Within r2SCAN meta-GGA, the interface between crystalline Ti₃W and a-HfO₂, with 7 O/nm² at the interface (remark: a learned potential made the glass) is found to have a work function of the parted electrode of 4.319 eV and a unrelaxed work of separation of 3.029 J/m².